DFT results

With r2SCAN+rVV10, we obtain for the reaction [C2H2N3]H* + HfCp(NMe2)3 → [C2H2N3]Hf(C5H5)(NMe2)2* + HNMe2 (HfCp(NMe2)3 = (cyclopentadienyl)tris(dimethylamido)hafnium) at a full inhibitor layer of 1,2,4-triazole (bound by triazole → C2H3N3*; 3.8 per nm²), less one molecule per cell, on clean ruthenium (0001) surface (1.57 nm² cell) (remark: an unconfirmed saddle) a transition-state Bader charge of the reacting H atom of 0.47 e and a transition-state Bader charge of the reacting Hf atom of 2.46 e.

Calculations on the reaction O-H* + Hf(MeCp)2Me2 → O-Hf(MeCp)2Me* + CH4 (Hf(MeCp)2Me2 = dimethylbis(methylcyclopentadienyl)hafnium) on hydroxylated m-ZrO2(-111) slab carrying 4.5 bridging OH per nm² (1.33 nm² cell) with r2SCAN+rVV10 yield a transition-state Bader charge of the reacting H atom of 0.48 e, a transition-state Bader charge of the reacting Hf atom of 2.25 e and a transition-state Bader charge of the reacting C atom of -0.41 e.

With r2SCAN+rVV10, we obtain for the reaction N-H* + Hf(NMe2)4 → N-Hf(NMe2)3* + HNMe2 (Hf(NMe2)4 = tetrakis(dimethylamido)hafnium) at a full inhibitor layer of dichlorodimethylsilane (bound by SiMe2Cl2 + H* → SiC2H6Cl* + HCl; 2.6 per nm²), less one molecule per cell, on NH2/NH-terminated amorphous Si3N4 (4.3 NH2/nm², 4.3 NH/nm²) (1.16 nm² cell) (remark: one patch of a glass that a learned potential made; the slab has a lower form) a transition-state Bader charge of the reacting H atom of 0.46 e and a transition-state Bader charge of the reacting Hf atom of 2.47 e.

Calculations on the reaction O-H* + Hf(NEtMe)4 → O-Hf(NEtMe)3* + HNEtMe (first ligand exchange) on hydroxylated In2O3 (bixbyite) (111), 3.4 bridging OH/nm^2 (1.78 nm² cell) with r2SCAN+rVV10 yield a transition-state Bader charge of the reacting H atom of 0.56 e, a transition-state Bader charge of the reacting Hf atom of 2.51 e and a transition-state Bader charge of the reacting N atom of -1.21 e.

Calculations on the reaction O-H* + TiCl4 → O-TiCl3* + HCl on non-crystalline RuO2 skin on Ru(0001) carrying 3.8 OH groups per nm² (native oxide of ruthenium, modelled) (1.57 nm² cell) with r2SCAN+rVV10 (remark: one patch of a glass that a learned potential made; other bonds change too) yield a transition-state Bader charge of the reacting H atom of 0.42 e, a transition-state Bader charge of the reacting Ti atom of 2.08 e and a transition-state Bader charge of the reacting Cl atom of -0.42 e.

Calculations on the reaction O-H* + Hf(NMe2)4 → O-Hf(NMe2)3* + HNMe2 (first ligand exchange) on m-HfO2(001) surface hydroxylated with 7.6 bridge-bonded OH per nm² (1.06 nm² cell) with r2SCAN+rVV10 (remark: crowded by its periodic images) yield a transition-state Bader charge of the reacting H atom of 0.58 e, a transition-state Bader charge of the reacting Hf atom of 2.54 e and a transition-state Bader charge of the reacting N atom of -1.24 e.

Calculations on the reaction OH* + H* → H2O(g) (recombinative desorption) at two neighbouring top atoms (Ga-OH and Ga-H) on (0001) surface of GaN, hydrogen-terminated away from the reaction site (H on three top atoms in four, 1.05 nm² cell) with r2SCAN+rVV10 yield a transition-state Bader charge of the reacting H atom of 0.31 e and a transition-state Bader charge of the reacting O atom of -1.18 e.

Calculations on the etch step *NH2 + *NH → *N + NH3(g) (NH3 forming from NH2 and a neighbouring NH; once the site has reacted with 3 HCl) on pristine AlN(10-10) surface (0.93 nm² cell) with r2SCAN+rVV10 yield a transition-state Bader charge of the reacting H atom of 0.42 e.

With r2SCAN+rVV10, we obtain for the reaction O-H* + Cu(dmap)2 → O-Cu(dmap)* + Hdmap (first ligand exchange; dmap = 1-dimethylamino-2-propoxo) on α-cristobalite SiO2(101) surface with a single-silanol density of 4.9 nm⁻² (1.63 nm² cell) a transition-state Bader charge of the reacting H atom of 0.64 e, a transition-state Bader charge of the reacting Cu atom of 1.10 e and a transition-state Bader charge of the reacting N atom of -1.04 e.

With r2SCAN+rVV10, we obtain for the reaction O-H* + AlMe2Cl → O-AlMeCl* + CH4 (first ligand exchange) on amorphous Ta2O5 with 4.7 OH per nm² (1.27 nm² cell) (remark: one patch of a glass that a learned potential made) a transition-state Bader charge of the reacting H atom of 0.48 e, a transition-state Bader charge of the reacting Al atom of 2.46 e and a transition-state Bader charge of the reacting C atom of -0.69 e.

Calculations on the reaction O-H* + MoOCl4 → O-MoOCl3* + HCl on TiN(111) with a full monolayer of O at the next-layer N lattice sites and 1/3 ML H bonded to O (0.93 nm² cell) with r2SCAN+rVV10 yield a transition-state Bader charge of the reacting H atom of 0.35 e, a transition-state Bader charge of the reacting Mo atom of 2.23 e and a transition-state Bader charge of the reacting Cl atom of -0.34 e.

With r2SCAN+rVV10, we obtain for the reaction O-H* + HfCl4 → O-HfCl3* + HCl at a full inhibitor layer of acetylacetone (enol) (bound by Hacac + OH* → C5H7O2* + H2O; 2.0 per nm²) on amorphous TiO2 with 4.1 OH/nm² (1.46 nm² cell) (remark: one patch of a glass that a learned potential made) a transition-state Bader charge of the reacting H atom of 0.59 e, a transition-state Bader charge of the reacting Hf atom of 2.55 e and a transition-state Bader charge of the reacting Cl atom of -0.71 e.